Calculated properties

oxygen interstitial close to the amorphous Al₂O₃/amorphous In₃GaZn₂O₈ interface (depth 3.4 Å in a-In₃GaZn₂O₈ from interface 2, q = 0: 1 In, 1 O and 1 Zn neighbours, q = -2: 1 In and 2 Zn neighbours) was studied in hybrid DFT (HSE06) (remark: one site in one model), where its total spin magnetization in charge state -1 equals 1 Bohr magnetons, its closest-neighbor bond length of the O atom, to Zn, charge state -1 equals 1.956 Å, its IAO charge on the oxygen atom (q = -1) equals -0.65 e and its largest local magnetic moment by Hirshfeld analysis, on O, charge state -1 equals 0.72 Bohr magnetons.
Ru(dmbd)(CO)3 adsorbed on Ru(0001) precovered with 3.8 CO per nm² (1.59 nm² cell, dmbd: 2,3-dimethylbutadiene) was studied in rev-vdW-DF2 (remark: a ligand is bound by another atom than usual; an adsorbed state may be short-lived), where its r(Ru–O) within the adsorbate equals 2.24 Å and its longest intra-adsorbate C-O bond length equals 1.25 Å.